Computed values

According to TASK, an O vacancy with added N near the interface of amorphous Al2O3 on amorphous InGaZnO4 (1.4 Å into the amorphous Al2O3 from interface 2) (remark: one site in one model; the glass itself may hold the carrier; the passivant doesn't stay bonded at the defect; includes a wider rearrangement of the stack; an unsure charge correction; the same calculation in HSE06 missed its lab check) has a transition level above valence band of amorphous InGaZnO4 (+5/+4) of 0.43 eV and a transition level above valence band of amorphous InGaZnO4 (+4/0) of 0.70 eV.